Within r2SCAN+rVV10, the etch step (*O)2Si(OH)2 + HF(g) + NH3(g) → (*O)2SiF(OH) + H2O(g) + NH3(g) (HF replacing OH, with NH3 as the proton's relay) on amorphous SiO2 with 4.1 OH per nm² (at a site where one Si atom starts bonded to O at 1.60, O at 1.63, O at 1.64, O at 1.64 Å, 1.45 nm² cell) (remark: one patch of a glass that a learned potential made; one site of one small amorphous model; the surface is metastable, as it has a lower form) is found to have a new silicon–fluorine bond length in the product of 1.58 Å.